formula  space group  method  remark  formation energy [eV/atom]
Bi2TiAlO6  Amm2  MACE-MPA-0 (machine-learned potential)  -  -2.2
monoclinic TaNb₅P₆  Cm  PET-MAD-S 1.6 (machine-learned potential)  -  -1.1
tetragonal Ru₅Co₄Ni  P4/mmm  DFT (PBEsol)  doubtful  0.3
trigonal ZrWTaC₃  P3m1  DFT (r2SCAN)  doubtful: it includes the strain energy of another functional's geometry  -0.6